When formation of solid TiSi2 from gaseous Ti(N(CH3)2)4 and 6 SiH2Cl2 with 4 SiHCl3, 4 CH3NCH2 and 6 H2 as gaseous by-products is calculated with r2SCAN+rVV10//rev-vdW-DF2 (remark: this method missed its lab check, putting depositions too far uphill), the reaction energy from total electronic energies is 5.08 eV, the thermodynamic driving force as ΔG of reaction at 200 °C, each gas at 1 bar is 0.21 eV, the thermodynamic driving force as ΔG of reaction at 300 °C, each gas at 1 bar is -0.64 eV and the thermodynamic driving force as ΔG of reaction at 400 °C, each gas at 1 bar is -1.50 eV.
When the reaction Co(acac)2(g) + 6 HCOOH(g) → Co(s) + 16 CO(g) + 13 H2(g) (acac: acetylacetonate) is calculated with r2SCAN+rVV10//rev-vdW-DF2 (remark: this method missed its lab check, putting depositions too far uphill), the reaction energy from total electronic energies is 23.24 eV, the thermodynamic driving force as ΔG of reaction at 200 °C, each gas at 1 bar is 5.04 eV, the thermodynamic driving force as ΔG of reaction at 300 °C, each gas at 1 bar is 1.98 eV and the thermodynamic driving force as ΔG of reaction at 400 °C, each gas at 1 bar is -1.09 eV.